Relaxed structures from a DFT study of B on Al's site next to Be on Al's site in AlN (P63mc)

They can include metastable forms and reference structures, such as a clean host or a free molecule. Learned potentials proposed many of the starting structures, and made any amorphous part.

A periodic cell (Al148BBeN150, charge -1), relaxed in DD-r2SCAN (23.6% exact exchange):
300
Lattice="15.468 0 0 -7.734 13.3956 0 0 0 14.8518" pbc="T T T"
Al 0 1.787 0.002
Al 3.096 1.784 0.003
Al 6.189 1.78 0.006
Al 9.278 1.78 0.005
Al 12.371 1.785 0.005
Al -1.546 4.474 0.004
Al 1.546 4.473 0.002
Al 4.639 4.468 0.005
Al 7.734 4.465 0.004
Al 10.828 4.468 0.004
Al 6.185 7.146 0.003
Al 9.284 7.146 0.004
Al -3.089 7.154 0.008
Al 0 7.164 0.021
Al 3.089 7.155 0.013
Al -4.63 9.821 0.009
Al -1.537 9.82 0.012
Al 4.628 9.819 0.013
Al 7.734 9.822 0.005
Al -6.184 12.5 0.002
Al -3.085 12.494 0.007
Al 0.001 12.489 0.019
Al 3.082 12.493 0.013
Al 6.183 12.5 0.001
N -0.001 1.788 1.894
N 3.096 1.785 1.894
N 6.192 1.779 1.898
N 9.278 1.78 1.896
N 12.368 1.783 1.898
N -1.546 4.475 1.897
N 1.547 4.473 1.893
N 4.64 4.47 1.898
N 7.734 4.464 1.895
N 10.827 4.467 1.895
N 6.185 7.145 1.894
N 9.282 7.144 1.894
N -3.089 7.154 1.896
N 0.003 7.176 1.917
N 3.089 7.163 1.909
N -4.627 9.819 1.898
N -1.524 9.816 1.892
N 1.542 9.822 1.859
N 4.62 9.816 1.91
N 7.731 9.82 1.897
N -6.187 12.501 1.892
N -3.084 12.493 1.895
N 0.008 12.48 1.915
N 3.077 12.487 1.911
N 6.183 12.5 1.892
Al 1.548 0.891 2.479
Al 4.644 0.88 2.483
Al 7.736 0.869 2.489
Al 10.82 0.88 2.483
Al 13.919 0.892 2.478
Al 0 3.578 2.479
Al 3.092 3.574 2.479
Al 6.187 3.568 2.48
Al 9.281 3.568 2.48
Al 12.375 3.575 2.48
Al -1.539 6.272 2.487
Al 1.54 6.263 2.489
Al 4.632 6.262 2.483
Al 7.735 6.253 2.479
Al 10.837 6.26 2.483
Al -3.057 8.945 2.526
Al 6.176 8.931 2.483
Al 9.291 8.933 2.483
Al 3.044 8.955 2.521
Al -4.634 11.605 2.483
Al -1.546 11.577 2.53
Al 1.541 11.556 2.522
Al 4.635 11.606 2.483
Al 7.734 11.608 2.478
Al 0.025 8.977 2.569
N 7.746 0.839 4.377
N 1.545 0.893 4.369
N 4.642 0.88 4.37
N 10.814 0.854 4.373
N 13.919 0.892 4.368
N -0.001 3.575 4.368
N 3.092 3.572 4.369
N 6.186 3.566 4.371
N 9.282 3.562 4.371
N 12.378 3.572 4.37
N -1.518 6.285 4.373
N 1.541 6.254 4.371
N 4.617 6.279 4.373
N 7.731 6.254 4.37
N 10.842 6.26 4.372
N 6.152 8.937 4.373
N 9.288 8.935 4.372
N -3.02 8.961 4.394
N 2.929 9.024 4.432
N 1.549 11.407 4.435
N -4.644 11.611 4.367
N -1.555 11.552 4.395
N 4.642 11.61 4.367
N 7.73 11.61 4.367
N 0.178 9.059 4.463
Al 6.196 1.76 4.949
Al 12.365 1.775 4.95
Al -1.539 4.489 4.949
Al 4.634 4.475 4.949
Al -4.587 9.82 4.947
Al 7.728 9.822 4.949
Al -0.002 1.789 4.952
Al 3.099 1.78 4.951
Al 9.275 1.763 4.954
Al 1.544 4.475 4.952
Al 7.735 4.462 4.952
Al 10.831 4.471 4.952
Al 9.29 7.149 4.951
Al -3.063 7.19 4.952
Al 0.03 7.232 4.954
Al 3.048 7.19 4.953
Al 6.178 7.15 4.953
B 1.5 9.816 4.982
Al 4.579 9.834 4.954
Be -1.519 9.874 5.009
Al -0.01 12.396 4.956
Al 3.07 12.44 4.955
Al -6.184 12.498 4.952
Al -3.072 12.466 4.951
Al 6.184 12.5 4.953
N 1.549 9.827 6.64
N -0.002 1.787 6.844
N 3.093 1.788 6.844
N 6.189 1.784 6.841
N 9.28 1.784 6.843
N 12.371 1.785 6.841
N -1.547 4.468 6.841
N 1.546 4.464 6.843
N 4.64 4.468 6.841
N 7.734 4.465 6.843
N 10.826 4.465 6.843
N -3.093 7.142 6.843
N 0.004 7.144 6.839
N 3.089 7.144 6.838
N 6.186 7.144 6.843
N 9.279 7.143 6.843
N -4.644 9.826 6.841
N -1.551 9.834 6.794
N 4.637 9.827 6.839
N 7.73 9.823 6.841
N -6.191 12.504 6.844
N -3.101 12.507 6.845
N 0 12.498 6.842
N 3.096 12.499 6.84
N 6.187 12.504 6.844
Al -0.008 8.961 7.314
Al 1.547 0.893 7.425
Al 4.641 0.888 7.422
Al 7.734 0.881 7.417
Al 10.824 0.887 7.421
Al 13.919 0.894 7.426
Al -0.001 3.575 7.425
Al 3.092 3.573 7.425
Al 6.186 3.569 7.422
Al 9.281 3.57 7.425
Al 12.375 3.574 7.422
Al -1.543 6.261 7.415
Al 1.541 6.256 7.418
Al 4.635 6.256 7.42
Al 7.734 6.252 7.425
Al 10.833 6.256 7.421
Al -3.068 8.946 7.383
Al 3.065 8.944 7.36
Al 6.181 8.932 7.42
Al 9.285 8.933 7.419
Al -4.639 11.607 7.421
Al -1.552 11.586 7.388
Al 1.542 11.584 7.361
Al 4.64 11.61 7.423
Al 7.734 11.608 7.425
N 1.545 0.894 9.319
N 4.639 0.895 9.317
N 7.735 0.892 9.312
N 10.826 0.891 9.314
N 13.92 0.893 9.319
N -0.001 3.573 9.319
N 3.093 3.573 9.319
N 6.186 3.572 9.317
N 9.28 3.571 9.319
N 12.375 3.572 9.317
N 1.547 6.25 9.309
N -1.546 6.252 9.31
N 4.639 6.254 9.314
N 7.732 6.251 9.318
N 10.826 6.251 9.316
N -3.092 8.931 9.298
N 0.013 8.941 9.255
N 3.079 8.939 9.272
N 6.183 8.93 9.314
N 9.278 8.931 9.315
N -4.643 11.611 9.316
N -1.55 11.612 9.298
N 1.548 11.594 9.273
N 4.642 11.611 9.313
N 7.732 11.61 9.319
Al -0.001 1.788 9.902
Al 3.095 1.786 9.901
Al 6.188 1.783 9.898
Al 9.279 1.783 9.898
Al 12.371 1.785 9.9
Al -1.547 4.471 9.899
Al 1.546 4.47 9.9
Al 4.639 4.468 9.9
Al 7.733 4.465 9.901
Al 10.828 4.467 9.9
Al 6.185 7.145 9.899
Al 9.282 7.146 9.899
Al -3.091 7.151 9.886
Al 0.002 7.16 9.868
Al 3.088 7.154 9.88
Al -4.634 9.821 9.888
Al -1.539 9.823 9.86
Al 1.54 9.821 9.881
Al 4.629 9.822 9.881
Al 7.732 9.822 9.899
Al -6.186 12.501 9.9
Al -3.09 12.499 9.89
Al 0 12.492 9.871
Al 3.086 12.495 9.882
Al 6.185 12.502 9.902
N -0.001 1.787 11.795
N 3.094 1.787 11.795
N 6.188 1.785 11.793
N 9.28 1.784 11.793
N 12.372 1.786 11.794
N -1.547 4.468 11.793
N 1.546 4.469 11.795
N 4.64 4.467 11.794
N 7.733 4.465 11.794
N 10.827 4.465 11.794
N -3.092 7.146 11.784
N 0.001 7.15 11.769
N 3.092 7.149 11.778
N 6.185 7.145 11.793
N 9.281 7.145 11.793
N -4.639 9.823 11.785
N -1.543 9.822 11.764
N 1.546 9.824 11.774
N 4.636 9.822 11.779
N 7.732 9.822 11.793
N -6.188 12.502 11.794
N -3.092 12.502 11.787
N 0.003 12.5 11.771
N 3.09 12.5 11.779
N 6.184 12.501 11.795
Al 1.547 0.893 12.378
Al 4.642 0.889 12.377
Al 7.734 0.884 12.375
Al 10.825 0.887 12.376
Al 13.919 0.893 12.378
Al -0.001 3.576 12.378
Al 3.093 3.574 12.378
Al 6.186 3.57 12.379
Al 9.281 3.57 12.378
Al 12.375 3.574 12.379
Al -1.543 6.26 12.372
Al 1.543 6.261 12.372
Al 4.635 6.255 12.376
Al 7.734 6.252 12.377
Al 10.832 6.255 12.375
Al -3.087 8.934 12.366
Al -0.003 8.932 12.362
Al 3.09 8.932 12.369
Al 6.182 8.933 12.376
Al 9.284 8.932 12.376
Al -4.637 11.607 12.374
Al -1.542 11.604 12.364
Al 1.543 11.608 12.367
Al 4.633 11.606 12.374
Al 7.733 11.608 12.378
N 0 8.931 14.246
N 1.547 0.893 14.27
N 4.641 0.889 14.27
N 7.734 0.883 14.271
N 10.826 0.886 14.272
N 13.919 0.893 14.271
N -0.001 3.575 14.27
N 3.093 3.573 14.271
N 6.186 3.57 14.272
N 9.281 3.57 14.271
N 12.375 3.573 14.272
N -1.541 6.259 14.269
N 1.544 6.26 14.271
N 4.634 6.255 14.271
N 7.733 6.252 14.27
N 10.831 6.254 14.269
N -3.087 8.934 14.259
N 3.092 8.931 14.257
N 6.181 8.933 14.271
N 9.283 8.932 14.27
N -4.638 11.608 14.267
N -1.542 11.605 14.259
N 1.544 11.609 14.256
N 4.634 11.606 14.271
N 7.733 11.609 14.27
Al 1.54 9.821 14.843

A periodic cell (Al148BBeN150, net moment 1 μB), relaxed in r2SCAN:
300
Lattice="15.5355 0 0 -7.7677 13.4541 0 0 0 14.9367" pbc="T T T"
Al -0.001 1.795 0.001
Al 3.109 1.791 0.001
Al 6.217 1.787 0.006
Al 9.319 1.788 0.005
Al 12.426 1.793 0.004
Al -1.553 4.491 0.003
Al 4.662 4.485 0.003
Al 7.769 4.483 0.004
Al 10.875 4.487 0.005
Al -3.104 7.185 0.012
Al 0.004 7.184 0.005
Al 3.108 7.184 0.006
Al 6.215 7.176 0.001
Al 9.323 7.176 0.004
Al -4.653 9.865 0.01
Al -1.545 9.863 0.009
Al 4.656 9.864 0.006
Al 7.768 9.866 0.002
Al -3.101 12.55 0.009
Al 0.002 12.543 0.022
Al -6.213 12.556 0.001
Al 3.099 12.551 0.009
Al 6.211 12.557 -0.001
N 1.571 9.871 1.847
N -0.002 1.797 1.902
N 3.11 1.79 1.902
N 6.221 1.783 1.909
N 9.317 1.785 1.907
N 12.422 1.793 1.907
N -1.552 4.497 1.907
N 1.556 4.488 1.899
N 4.663 4.487 1.906
N 7.769 4.482 1.904
N 10.874 4.488 1.907
N -3.101 7.191 1.917
N 0.012 7.196 1.917
N 3.108 7.194 1.917
N 6.215 7.175 1.902
N 9.323 7.175 1.904
N -4.648 9.864 1.913
N -1.523 9.851 1.916
N 4.65 9.862 1.914
N 7.765 9.865 1.905
N -3.098 12.543 1.911
N 0.006 12.525 1.937
N 3.093 12.543 1.919
N -6.215 12.557 1.902
N 6.21 12.557 1.9
Al 1.553 0.897 2.491
Al 4.664 0.887 2.492
Al 7.77 0.871 2.504
Al 10.869 0.886 2.495
Al 13.98 0.898 2.491
Al 0 3.592 2.49
Al 3.109 3.585 2.489
Al 6.217 3.581 2.493
Al 9.321 3.582 2.493
Al 12.428 3.591 2.492
Al -1.546 6.297 2.496
Al 1.56 6.279 2.491
Al 4.66 6.285 2.493
Al 7.769 6.277 2.491
Al 10.882 6.286 2.498
Al -3.08 8.987 2.537
Al 0.052 9.001 2.481
Al 3.079 8.993 2.512
Al 6.208 8.969 2.491
Al 9.325 8.97 2.492
Al -1.558 11.626 2.541
Al 1.558 11.61 2.528
Al -4.662 11.66 2.496
Al 4.66 11.66 2.493
Al 7.766 11.661 2.49
N 7.776 0.825 4.403
N 1.549 0.901 4.391
N 4.661 0.889 4.39
N 10.86 0.859 4.395
N 13.978 0.899 4.39
N -0.002 3.595 4.39
N 3.11 3.585 4.389
N 6.216 3.576 4.393
N 9.322 3.574 4.394
N 12.43 3.591 4.392
N -1.525 6.323 4.395
N 1.565 6.265 4.387
N 4.642 6.303 4.393
N 7.765 6.277 4.393
N 10.891 6.293 4.398
N -3.065 9.025 4.433
N 0.453 8.98 4.397
N 6.179 8.972 4.393
N 9.312 8.97 4.392
N 2.967 9.064 4.449
N -1.589 11.58 4.432
N -4.676 11.666 4.394
N 4.664 11.663 4.389
N 7.76 11.661 4.39
N 1.566 11.443 4.459
Al -0.005 1.799 4.98
Al 3.109 1.79 4.98
Al 6.224 1.768 4.979
Al 9.313 1.767 4.982
Al 12.418 1.785 4.978
Al -1.551 4.503 4.978
Al 1.557 4.476 4.982
Al 4.659 4.49 4.978
Al 7.769 4.479 4.981
Al 10.875 4.49 4.981
Al -3.085 7.222 4.99
Al 0.046 7.177 5.003
Al 3.078 7.207 4.984
Al 6.209 7.178 4.982
Al 9.324 7.176 4.982
Al -4.668 9.872 4.982
B 1.615 9.884 5.019
Al 4.628 9.888 4.988
Al 7.753 9.868 4.979
Al -0.012 12.438 4.993
Al 3.092 12.504 4.985
Al -6.223 12.561 4.982
Al -3.115 12.55 4.983
Al 6.211 12.561 4.981
Be -1.907 10.066 5.135
N 1.564 9.873 6.666
N -1.58 9.878 6.796
N -0.004 1.798 6.88
N 3.105 1.796 6.88
N 6.214 1.788 6.878
N 9.318 1.789 6.879
N 12.424 1.795 6.878
N -1.555 4.492 6.877
N 1.552 4.487 6.88
N 4.66 4.486 6.877
N 7.767 4.483 6.881
N 10.872 4.485 6.88
N -3.11 7.175 6.884
N 0 7.18 6.875
N 3.103 7.176 6.874
N 6.212 7.176 6.879
N 9.318 7.176 6.881
N -4.673 9.87 6.882
N 4.658 9.871 6.877
N 7.76 9.867 6.879
N -0.002 12.545 6.88
N -6.222 12.561 6.882
N -3.119 12.561 6.882
N 3.11 12.555 6.876
N 6.213 12.561 6.88
Al -3.105 8.974 7.447
Al -0.01 9.005 7.358
Al 3.087 8.98 7.412
Al 1.555 11.641 7.411
Al -1.561 11.651 7.444
Al 1.55 0.9 7.471
Al 4.658 0.896 7.47
Al 7.767 0.885 7.462
Al 10.872 0.894 7.465
Al 13.979 0.9 7.47
Al -0.003 3.592 7.469
Al 3.107 3.589 7.47
Al 6.213 3.583 7.467
Al 9.32 3.584 7.468
Al 12.427 3.59 7.467
Al -1.557 6.286 7.467
Al 1.553 6.281 7.469
Al 4.658 6.28 7.465
Al 7.766 6.277 7.47
Al 10.873 6.28 7.468
Al 6.209 8.969 7.467
Al 9.316 8.97 7.47
Al -4.668 11.662 7.471
Al 4.662 11.664 7.469
Al 7.764 11.661 7.471
N 0.005 8.987 9.295
N 3.091 8.978 9.325
N 1.554 11.644 9.325
N -1.559 11.658 9.35
N 1.551 0.899 9.372
N 4.659 0.898 9.371
N 7.767 0.893 9.363
N 10.873 0.895 9.366
N 13.98 0.899 9.37
N -0.002 3.591 9.37
N 3.105 3.59 9.37
N 6.212 3.586 9.369
N 9.32 3.586 9.37
N 12.428 3.589 9.369
N -1.554 6.283 9.364
N 1.551 6.28 9.362
N 4.658 6.28 9.365
N 7.766 6.278 9.371
N 10.873 6.279 9.37
N -3.106 8.972 9.355
N 6.209 8.969 9.367
N 9.317 8.969 9.371
N -4.665 11.662 9.371
N 4.661 11.662 9.364
N 7.765 11.661 9.372
Al 0 7.193 9.928
Al 3.103 7.183 9.939
Al -1.549 9.867 9.932
Al 1.546 9.866 9.94
Al 4.651 9.866 9.941
Al 0 12.548 9.932
Al 3.101 12.551 9.941
Al -0.002 1.797 9.96
Al 3.107 1.795 9.96
Al 6.215 1.79 9.958
Al 9.319 1.79 9.957
Al 12.425 1.794 9.959
Al -1.555 4.49 9.959
Al 1.552 4.488 9.959
Al 4.66 4.486 9.958
Al 7.767 4.483 9.959
Al 10.873 4.485 9.959
Al -3.108 7.18 9.952
Al 6.212 7.176 9.958
Al 9.32 7.176 9.96
Al -4.66 9.866 9.954
Al 7.764 9.866 9.96
Al -6.216 12.558 9.961
Al -3.107 12.555 9.954
Al 6.212 12.558 9.96
N 0 7.184 11.838
N 3.107 7.179 11.843
N -1.55 9.865 11.839
N 1.551 9.866 11.841
N 4.657 9.866 11.844
N 0 12.553 11.839
N 3.103 12.555 11.845
N -0.002 1.796 11.861
N 3.108 1.794 11.862
N 6.216 1.791 11.861
N 9.319 1.791 11.86
N 12.426 1.795 11.861
N -1.554 4.489 11.861
N 1.553 4.488 11.86
N 4.661 4.485 11.86
N 7.767 4.483 11.861
N 10.874 4.485 11.862
N -3.107 7.178 11.855
N 6.213 7.176 11.859
N 9.321 7.176 11.862
N -4.659 9.866 11.857
N 7.766 9.866 11.861
N -6.215 12.557 11.862
N -3.105 12.554 11.857
N 6.211 12.557 11.861
Al 1.553 0.898 12.449
Al 7.768 0.888 12.448
Al 10.873 0.893 12.448
Al 13.98 0.898 12.449
Al -0.001 3.591 12.449
Al 3.107 3.589 12.449
Al -1.551 6.286 12.444
Al 1.552 6.286 12.44
Al 4.658 6.28 12.446
Al 7.768 6.278 12.449
Al -3.103 8.972 12.444
Al -0.002 8.971 12.438
Al 3.108 8.969 12.435
Al 6.21 8.971 12.446
Al -4.659 11.659 12.449
Al -1.55 11.656 12.442
Al 1.55 11.662 12.436
Al 4.655 11.658 12.444
Al 7.766 11.66 12.449
Al 4.662 0.893 12.45
Al 6.214 3.585 12.45
Al 9.321 3.585 12.45
Al 12.428 3.589 12.451
Al 10.877 6.281 12.45
Al 9.323 8.97 12.45
N 1.553 0.898 14.35
N 3.108 3.587 14.35
N 1.555 6.285 14.348
N -3.1 8.974 14.348
N 0.003 8.97 14.336
N 3.112 8.968 14.331
N 6.212 8.971 14.35
N -1.548 11.654 14.349
N 1.552 11.663 14.334
N 7.767 11.66 14.35
N 4.662 0.891 14.353
N 7.768 0.883 14.355
N 10.874 0.891 14.352
N 13.98 0.898 14.35
N -0.001 3.591 14.35
N 6.215 3.583 14.353
N 9.322 3.584 14.352
N 12.429 3.589 14.353
N -1.549 6.286 14.352
N 4.658 6.28 14.351
N 7.769 6.278 14.351
N 10.88 6.282 14.353
N 9.325 8.971 14.353
N -4.658 11.659 14.352
N 4.655 11.658 14.35
Al 1.555 4.487 14.934
Al 1.561 9.869 14.906

A periodic cell (Al148BBeN150, charge -1), relaxed in r2SCAN:
300
Lattice="15.5355 0 0 -7.7677 13.4541 0 0 0 14.9367" pbc="T T T"
Al 0 1.795 0.003
Al 3.109 1.792 0.004
Al 6.216 1.788 0.007
Al 9.319 1.788 0.006
Al 12.425 1.793 0.006
Al -1.553 4.493 0.005
Al 1.552 4.492 0.003
Al 4.66 4.487 0.006
Al 7.768 4.484 0.005
Al 10.875 4.488 0.005
Al -3.102 7.185 0.009
Al 0 7.195 0.021
Al 3.102 7.186 0.014
Al 6.212 7.177 0.004
Al 9.324 7.177 0.005
Al -4.65 9.864 0.01
Al -1.544 9.863 0.014
Al 4.649 9.862 0.013
Al 7.768 9.865 0.006
Al -3.098 12.549 0.008
Al 0.001 12.544 0.02
Al 3.095 12.548 0.013
Al -6.211 12.554 0.003
Al 6.21 12.554 0.002
N -0.001 1.796 1.903
N 3.11 1.793 1.904
N 6.219 1.787 1.908
N 9.318 1.788 1.906
N 12.422 1.791 1.908
N -1.553 4.495 1.907
N 1.553 4.492 1.903
N 4.661 4.489 1.907
N 7.768 4.484 1.905
N 10.874 4.487 1.905
N -3.102 7.185 1.906
N 0.004 7.207 1.927
N 3.103 7.194 1.919
N 6.212 7.176 1.904
N 9.323 7.176 1.904
N -4.647 9.862 1.909
N -1.531 9.859 1.903
N 1.549 9.865 1.87
N 4.641 9.859 1.919
N 7.765 9.863 1.907
N -3.098 12.548 1.906
N 0.008 12.535 1.925
N 3.09 12.542 1.92
N -6.214 12.555 1.902
N 6.21 12.554 1.902
Al 1.555 0.895 2.494
Al 4.665 0.884 2.498
Al 7.77 0.873 2.504
Al 10.867 0.884 2.498
Al 13.98 0.896 2.493
Al 0 3.593 2.494
Al 3.106 3.589 2.494
Al 6.214 3.583 2.495
Al 9.322 3.584 2.495
Al 12.429 3.591 2.495
Al -1.546 6.299 2.502
Al 1.547 6.291 2.504
Al 4.652 6.289 2.497
Al 7.769 6.28 2.494
Al 10.885 6.287 2.498
Al -3.071 8.984 2.542
Al 3.059 8.993 2.535
Al 6.203 8.97 2.498
Al 9.332 8.972 2.498
Al -1.552 11.628 2.545
Al 1.547 11.608 2.536
Al -4.654 11.656 2.498
Al 4.655 11.657 2.498
Al 7.768 11.659 2.493
Al 0.025 9.016 2.584
N 7.779 0.843 4.401
N 1.551 0.897 4.393
N 4.663 0.884 4.394
N 10.861 0.858 4.397
N 13.979 0.896 4.392
N -0.001 3.59 4.392
N 3.105 3.588 4.393
N 6.213 3.581 4.395
N 9.323 3.577 4.395
N 12.432 3.588 4.394
N -1.524 6.312 4.397
N 1.548 6.281 4.395
N 4.637 6.306 4.397
N 7.765 6.281 4.394
N 10.89 6.287 4.396
N -3.031 9.002 4.419
N 6.179 8.976 4.397
N 9.329 8.975 4.396
N -1.562 11.6 4.42
N -4.664 11.661 4.391
N 4.662 11.661 4.391
N 7.764 11.66 4.391
N 0.178 9.099 4.488
N 2.943 9.062 4.455
N 1.555 11.457 4.459
Al -0.002 1.797 4.981
Al 3.113 1.788 4.98
Al 6.222 1.768 4.978
Al 9.315 1.771 4.983
Al 12.419 1.783 4.979
Al -1.546 4.509 4.978
Al 1.551 4.494 4.981
Al 4.654 4.494 4.979
Al 7.768 4.482 4.981
Al 10.879 4.491 4.981
Al -3.076 7.222 4.981
Al 3.062 7.22 4.982
Al 6.205 7.181 4.982
Al 9.33 7.18 4.98
Al 0.03 7.263 4.983
Al -4.607 9.863 4.976
Be -1.527 9.918 5.038
B 1.503 9.859 5.01
Al 4.599 9.877 4.982
Al 7.762 9.865 4.978
Al -3.085 12.521 4.98
Al -0.011 12.452 4.985
Al 3.083 12.494 4.985
Al -6.21 12.552 4.981
Al 6.211 12.555 4.982
N 1.555 9.87 6.677
N -1.559 9.877 6.83
N -0.002 1.795 6.882
N 3.106 1.795 6.882
N 6.216 1.792 6.879
N 9.32 1.792 6.881
N 12.425 1.792 6.879
N -1.553 4.487 6.879
N 1.553 4.484 6.881
N 4.66 4.487 6.879
N 7.768 4.484 6.881
N 10.874 4.485 6.881
N -3.106 7.174 6.881
N 0.004 7.175 6.877
N 3.103 7.175 6.876
N 6.213 7.176 6.881
N 9.32 7.175 6.881
N -4.664 9.868 6.879
N 4.658 9.87 6.877
N 7.763 9.866 6.879
N -6.218 12.558 6.882
N -3.115 12.561 6.883
N -0.001 12.553 6.88
N 3.11 12.553 6.878
N 6.214 12.558 6.882
Al -3.081 8.986 7.426
Al -0.009 9 7.359
Al 3.078 8.983 7.403
Al -1.558 11.636 7.431
Al 1.549 11.634 7.405
Al 1.553 0.897 7.468
Al 4.661 0.892 7.465
Al 7.767 0.885 7.46
Al 10.871 0.891 7.464
Al 13.98 0.897 7.469
Al -0.001 3.591 7.468
Al 3.106 3.589 7.468
Al 6.213 3.585 7.466
Al 9.322 3.585 7.468
Al 12.429 3.59 7.465
Al -1.55 6.289 7.458
Al 1.548 6.283 7.461
Al 4.655 6.283 7.463
Al 7.768 6.28 7.468
Al 10.88 6.284 7.464
Al 6.208 8.971 7.463
Al 9.326 8.972 7.462
Al -4.659 11.658 7.464
Al 4.66 11.66 7.466
Al 7.767 11.659 7.468
N 0.012 8.98 9.308
N 3.093 8.978 9.324
N 1.555 11.645 9.325
N 1.552 0.898 9.371
N 4.66 0.899 9.369
N 7.768 0.896 9.364
N 10.873 0.895 9.366
N 13.981 0.897 9.371
N -0.001 3.589 9.371
N 3.106 3.589 9.371
N 6.213 3.588 9.369
N 9.321 3.587 9.371
N 12.429 3.587 9.369
N -1.553 6.28 9.362
N 1.554 6.277 9.362
N 4.659 6.281 9.366
N 7.766 6.279 9.37
N 10.874 6.278 9.368
N -3.106 8.97 9.35
N 6.21 8.97 9.366
N 9.319 8.97 9.367
N -4.664 11.662 9.368
N -1.557 11.662 9.35
N 4.662 11.661 9.365
N 7.766 11.66 9.371
Al -3.105 7.183 9.944
Al 0.001 7.191 9.926
Al 3.101 7.185 9.937
Al -4.654 9.864 9.946
Al -1.546 9.866 9.918
Al 1.546 9.864 9.938
Al 4.649 9.865 9.939
Al 0 12.547 9.929
Al 3.099 12.549 9.939
Al -3.103 12.554 9.948
Al -0.001 1.795 9.959
Al 3.108 1.794 9.958
Al 6.215 1.791 9.956
Al 9.319 1.791 9.956
Al 12.425 1.793 9.958
Al -1.554 4.491 9.956
Al 1.552 4.489 9.957
Al 4.659 4.487 9.957
Al 7.767 4.484 9.958
Al 10.875 4.486 9.957
Al 6.212 7.177 9.956
Al 9.322 7.177 9.956
Al 7.766 9.865 9.956
Al -6.213 12.556 9.958
Al 6.212 12.556 9.959
N 0 7.181 11.836
N 3.106 7.18 11.844
N -1.55 9.865 11.831
N 1.553 9.866 11.84
N 4.656 9.865 11.845
N 0.002 12.554 11.838
N 3.103 12.554 11.846
N -0.001 1.795 11.861
N 3.107 1.795 11.861
N 6.215 1.793 11.86
N 9.32 1.792 11.86
N 12.426 1.794 11.861
N -1.554 4.488 11.86
N 1.553 4.489 11.861
N 4.66 4.486 11.86
N 7.767 4.484 11.861
N 10.874 4.485 11.86
N -3.106 7.177 11.851
N 6.212 7.176 11.86
N 9.321 7.176 11.859
N -4.66 9.866 11.852
N 7.766 9.865 11.86
N -6.215 12.557 11.86
N -3.106 12.556 11.853
N 6.211 12.556 11.862
Al 1.554 0.897 12.449
Al 4.662 0.893 12.448
Al 7.767 0.888 12.446
Al 10.873 0.891 12.448
Al -0.001 3.591 12.45
Al 3.106 3.589 12.45
Al 9.321 3.586 12.449
Al -1.549 6.287 12.444
Al 1.55 6.288 12.443
Al 4.655 6.283 12.447
Al 7.768 6.28 12.449
Al 10.879 6.282 12.447
Al -3.1 8.973 12.438
Al -0.003 8.971 12.434
Al 3.103 8.971 12.44
Al 6.209 8.972 12.447
Al 9.324 8.971 12.448
Al -4.657 11.658 12.446
Al -1.549 11.655 12.437
Al 1.55 11.659 12.439
Al 4.654 11.657 12.445
Al 7.767 11.659 12.449
Al 13.98 0.897 12.45
Al 6.214 3.586 12.45
Al 12.429 3.589 12.45
N 10.878 6.281 14.349
N -3.101 8.973 14.34
N 0 8.97 14.327
N 3.105 8.97 14.337
N -4.658 11.659 14.348
N -1.548 11.656 14.341
N 1.551 11.659 14.337
N 1.553 0.897 14.35
N 4.662 0.893 14.35
N 7.767 0.887 14.352
N 10.874 0.89 14.352
N 13.98 0.897 14.351
N -0.001 3.59 14.351
N 3.106 3.589 14.351
N 6.213 3.586 14.353
N 9.322 3.585 14.351
N 12.429 3.588 14.352
N -1.547 6.286 14.35
N 1.551 6.287 14.351
N 4.655 6.282 14.351
N 7.767 6.279 14.351
N 6.209 8.972 14.352
N 9.324 8.971 14.351
N 4.654 11.657 14.352
N 7.767 11.659 14.35
Al 1.547 9.864 14.93
